Computed values

Q: What does r²SCAN ΔSCF give for a Ti atom (bonded to 1 O at 1.83 Å, 4 N at 1.95 to 2.23 Å and 1 F at 2.36 Å; bonded to the added F; in the electrode's outer plane) at F on N's site (in the electrode's outer plane) in a stack of O-enriched TiN(001)/monoclinic ZrO₂(010)/TiN(001) heterostructure (O excess of 5.5 nm⁻²) (remark: atoms' shifts narrowly missed their lab check; one small model of the interface)?
A: The EB(Ti 2p, with defect) − EB(Ti 2p, same atom without defect) is -0.23 eV.

Q: What does r²SCAN ΔSCF give for the Ti_Hf-Liᵢ complex in m-hafnium(IV) oxide (charge +1, atom: Ti with 7 O at 1.91 to 2.49 Å and 1 Li at 2.37 Å, part of the defect) (remark: such values missed their lab check, which had only other elements)?
A: The Ti 2p BE shift referenced to the titanium-on-hafnium defect with charge 0 is 0.24 eV, the Ti 2p initial-state CLS vs. Ti_Hf (q = 0) is 0.24 eV and the final-state component of the Ti 2p CLS (vs. Ti_Hf with q = 0) is 0.00 eV.